[r2SCAN+rVV10] Si2Cl6 on clean GaN(10-10), coverage 1.01 per nm², reacted: split into Si2Cl4 (on Ga and N) and 2 × Cl (on Ga), 2 Si-Cl bonds opened (remark: not checked against measurements; other products may be lower): reactive chemisorption energy, gas-phase reference (negative = exothermic) = -5.22 eV
[r2SCAN+rVV10] GeH4 adsorbed on fluorinated bixbyite In2O3(111), with 3.4 bridging F per nm², coverage 0.56 per nm², reacted: split into GeH3 (on O) and H (on O), 1 Ge-H bond opened (remark: not checked against measurements; electrons probably enter the slab's conduction band, so it's sensitive to the cell and method; other products may be lower): reactive chemisorption energy, gas-phase reference (negative = exothermic) = -0.58 eV